First-principles data

With DFT-r2SCAN, we obtain for MoV2Ti in Immm an elastic shear modulus of 63 GPa and a Young's modulus of elasticity of 167 GPa.
With DFT-PBEsol, we obtain for Nb7BaO9 in P4/mmm an elastic shear modulus of 131 GPa and a Young's modulus of elasticity of 327 GPa.
With r2SCAN+rVV10, we obtain for Ga2SbP in R3m an elastic shear modulus of 42 GPa and a Young's modulus of elasticity of 105 GPa.
With DFT-r2SCAN, we obtain for GaCoZr in Imma an elastic shear modulus of 70 GPa and a Young's modulus of elasticity of 178 GPa.
With DFT-r2SCAN, we obtain for RhHfSi in Pnma an elastic shear modulus of 108 GPa and a Young's modulus of elasticity of 275 GPa.
With DFT-r2SCAN, we obtain for Zn5CuZr in Pnma an elastic shear modulus of 43 GPa and a Young's modulus of elasticity of 115 GPa.
Calculations on Al7CuLa2 in I4/mmm with DFT-r2SCAN yield an elastic shear modulus of 52 GPa and a Young's modulus of elasticity of 127 GPa.
With r2SCAN+rVV10, we obtain for Sr2SiTe2Se2 in P21/m an elastic shear modulus of 18 GPa and a Young's modulus of elasticity of 47 GPa.
With DFT-r2SCAN, we obtain for Co5Nb in F-43m an elastic shear modulus of 66 GPa and a Young's modulus of elasticity of 179 GPa.
Calculations on copper(II) metavanadate in P-1 with r2SCAN+U yield an elastic shear modulus of 28 GPa and a Young's modulus of elasticity of 69 GPa.
With DFT-r2SCAN, we obtain for Pd5Ca6 in C2/m an elastic shear modulus of 17 GPa and a Young's modulus of elasticity of 45 GPa.
With r2SCAN+U, we obtain for FeBa3SbO7 in I4mm an elastic shear modulus of 56 GPa and a Young's modulus of elasticity of 143 GPa.
With DFT-r2SCAN, we obtain for AlNi6W in P4/mmm an elastic shear modulus of 104 GPa and a Young's modulus of elasticity of 271 GPa.
With r2SCAN+rVV10, we obtain for Cr4ZnGaC2 in P-6m2 an elastic shear modulus of 119 GPa and a Young's modulus of elasticity of 288 GPa.
Calculations on Al2Si2O7 in C2/c with DFT-r2SCAN yield an elastic shear modulus of 88 GPa and a Young's modulus of elasticity of 220 GPa.
Calculations on sulvanite-type copper tantalum telluride with DFT-r2SCAN yield an elastic shear modulus of 23 GPa and a Young's modulus of elasticity of 56 GPa.
With DFT-r2SCAN, we obtain for ordered Zr0.5Ti0.5Zn in P4/mmm an elastic shear modulus of 58 GPa and a Young's modulus of elasticity of 149 GPa.
Calculations on Mg6NiO8 in Cmmm with DFT-r2SCAN yield an elastic shear modulus of 111 GPa and a Young's modulus of elasticity of 268 GPa.
Calculations on Ti2Sc2N3 in C2/m with DFT-r2SCAN yield an elastic shear modulus of 138 GPa and a Young's modulus of elasticity of 333 GPa.
With DFT-r2SCAN, we obtain for Nb8MgCa7F48 in P-1 an elastic shear modulus of 12 GPa and a Young's modulus of elasticity of 22 GPa.
With r2SCAN+U, we obtain for FeAlTiO5 in Cmc21 an elastic shear modulus of 87 GPa and a Young's modulus of elasticity of 229 GPa.
With DFT-r2SCAN, we obtain for AgY in Pm-3m an elastic shear modulus of 31 GPa and a Young's modulus of elasticity of 80 GPa.
With DFT-r2SCAN, we obtain for GaPd4Ge in Pnma an elastic shear modulus of 38 GPa and a Young's modulus of elasticity of 105 GPa.
Calculations on ordered Zr0.25Ti0.75N in Cmmm with DFT-r2SCAN yield an elastic shear modulus of 183 GPa and a Young's modulus of elasticity of 451 GPa.
With r2SCAN+U, we obtain for α-NiMoO4 in C2/m an elastic shear modulus of 52 GPa and a Young's modulus of elasticity of 138 GPa.
With DFT-r2SCAN, we obtain for CaAs2P in P-1 an elastic shear modulus of 27 GPa and a Young's modulus of elasticity of 68 GPa.
With r2SCAN+rVV10, we obtain for SnRhCuS4 in Imma an elastic shear modulus of 48 GPa and a Young's modulus of elasticity of 125 GPa.
With r2SCAN+rVV10, we obtain for Ag3SbTe3 in Pnma an elastic shear modulus of 8 GPa and a Young's modulus of elasticity of 22 GPa.
With r2SCAN+rVV10, we obtain for NiTlS in P21/c an elastic shear modulus of 16 GPa and a Young's modulus of elasticity of 43 GPa.
Experiment gives GeO2 (amorphous, glass) a Young's modulus of 43.3 GPa. Experiment gives GeO2 (amorphous, vitreous) a shear modulus of 18.1 GPa (298 K). With DFT-PBEsol, we obtain for α-PbO2-type GeO2 in Pbcn an elastic shear modulus of 133 GPa and a Young's modulus of elasticity of 337 GPa.
With r2SCAN+rVV10, we obtain for ZnTeF6 in R-3 an elastic shear modulus of 22 GPa and a Young's modulus of elasticity of 53 GPa.
Calculations on AuTa5S in F-43m with DFT-r2SCAN yield an elastic shear modulus of 83 GPa and a Young's modulus of elasticity of 218 GPa.